Simulation summary

Compound	Symmetry	Theory	Remark	Result	measured
MgPd<sub>2</sub>Sr<sub>2</sub>	#12	r2SCAN	-	colour parameter L* 77; CIE a* 2; b* 7; C*<sub>ab</sub> 7	-
AlBaRh	#62	r2SCAN	-	colour parameter L* 78; CIE a* 1; b* 2; C*<sub>ab</sub> 2	-
CaGa<sub>4</sub>Li	#187	r2SCAN	-	bare plasma frequency ω<sub>pl</sub> 4.70 eV; √⟨v_F²⟩ 6.63 ×10⁵ m/s; ρ<sub>0</sub> × λ 15.8 ×10⁻¹⁶ Ω m²; ħω_p,min 4.17 eV; largest principal plasma frequency 5.62 eV; resistivity–mean free path product along the best axis 11.8 ×10⁻¹⁶ Ω m²	-
zinc-blende beryllium polonide	-	r2SCAN shifted to the HSE06 gap+SOC	-	direct optical absorption coefficient α at λ = 589 nm 2.6 per μm; ideal PCE at 0.5 μm absorber thickness (direct transitions only) 20.9 %	-
AsBa<sub>4</sub>BiO	#63	r2SCAN shifted to the HSE06 gap+SOC	-	zero-frequency electronic refractive index 2.92; optical permittivity ε<sub>opt</sub> 8.54; real part of the complex refractive index at 589 nm 3.36; zero-frequency electronic birefringence Δn(0) 0.106; birefringence at 589 nm 0.355; photon energy hν at the 1 per micron onset of direct absorption 0.93 eV	-
K<sub>4</sub>Np<sub>3</sub>S<sub>8</sub>	#166	r2SCAN+rVV10	-	mean atoms-in-molecules (AIM) basin volume for K 21.5 Å³; mean atoms-in-molecules (AIM) basin volume for Np 19.7 Å³; mean atoms-in-molecules (AIM) basin volume for S 35.3 Å³	-
Ta2RuRh	I4/mmm	r2SCAN	-	elastic tensor component C<sub>11</sub> 316 GPa; elastic tensor component C<sub>12</sub> 238 GPa; elastic tensor component C<sub>13</sub> 214 GPa; elastic tensor component C<sub>33</sub> 387 GPa; elastic tensor component C<sub>44</sub> 74.4 GPa; elastic tensor component C<sub>66</sub> 65.4 GPa	-
C<sub>2</sub>InSSc<sub>4</sub>	#187	r2SCAN	metallic, and in good metals electrons carry most of the heat	electronic contribution to the thermal conductivity at room temperature (Wiedemann–Franz law) 20 W/m-K; B/G ratio 1.45; compressional wave velocity 6.87 km/s; S-wave velocity V<sub>S</sub> 4.12 km/s; mean sound velocity v<sub>m</sub> 4.55 km/s; characteristic Debye temperature Θ 527 K; minimum lattice thermal conductivity κ<sub>min</sub> 1.3 W/m-K	-
silver lanthanum double tungstate (LaAgW<sub>2</sub>O<sub>8</sub>)	#2	r2SCAN	-	elastic tensor component C<sub>45</sub> 11.3 GPa; elastic tensor component C<sub>46</sub> -14.0 GPa; elastic tensor component C<sub>56</sub> -8.1 GPa	-
Cu<sub>4</sub>PdS<sub>4</sub>	#121	r2SCAN	-	bare Drude plasma energy 2.86 eV; smallest principal Drude plasma energy ħω_p 2.22 eV; lowest plasmon frequency 19.19 eV; LSPR quality factor −ε′/ε″ (λ = 633 nm) 1.1; α<sub>s</sub> (opaque sample) 41 %; visible light transmittance of a 10 nm film 71 %	-
CGe<sub>2</sub>V<sub>2</sub>Y<sub>2</sub>	#139	r2SCAN	-	NN V–C separation 2.04 Å; NN Y–C separation 2.44 Å; NN V–Ge separation 2.73 Å	-
dipotassium diselenide (K<sub>2</sub>Se<sub>2</sub>)	#189	r2SCAN+rVV10	-	E<sub>hull</sub> 0.0 meV/atom; cohesive energy of the solid 2.92 eV per atom; theoretical density 2.90 g/cc	-
Cl<sub>6</sub>Fr<sub>2</sub>PuRb	#225	r2SCAN+rVV10	-	net magnetic moment μ 0.50 μ_B/atom	-
AuLaPt<sub>2</sub>Si	#129	r2SCAN	-	D(E<sub>F</sub>) with spin-orbit interaction 0.49 per eV per atom	-
cubic Laves phase Al<sub>2</sub>Pu	-	r2SCAN	-	G 54.0 GPa; elastic modulus 132 GPa; ν 0.22; theoretical density 8.24 g/cc; bulk modulus (K) 77.7 GPa; universal elastic anisotropy index 0.09	density 8.06 g/cm³ (Cu2Mg type, X-ray)
hilgardite-type B<sub>5</sub>IO<sub>9</sub>Pb<sub>2</sub>	-	HSE06	-	calculated band gap 4.15 eV	-
Ba<sub>3</sub>Mn<sub>2</sub>O<sub>9</sub>Ta	#12	HSE06	-	calculated band gap 1.76 eV	-
HfZr5Zn4	P4/mmm	r2SCAN	-	volume per atom 19.3 Å3/atom	-
Ag<sub>7</sub>Cu<sub>2</sub>	#12	r2SCAN	-	DOS at the Fermi level 0.26 per eV per atom	-
Hf<sub>3</sub>N<sub>2</sub>O<sub>3</sub>	#63	r2SCAN	-	bulk modulus K 194 GPa	-
Ca2LaRhO6	P21/c	r2SCAN	-	average Ca Bader charge 1.59 e; average La Bader charge 2.08 e; average Rh Bader charge 1.86 e; average O Bader charge -1.19 e	-
AuFeSc<sub>2</sub>	#123	r2SCAN	-	imaginary part of the interband dielectric function at 3 eV 9.9; imaginary part of the interband dielectric function at 5 eV 8.0	-
CoMnTeO6	P42nm	r2SCAN+U	-	magnetization 0.75 T	-
HfRhSi	#62	r2SCAN	-	average Hf Bader charge 1.68 e; average Rh Bader charge -1.27 e; average Si Bader charge -0.41 e	-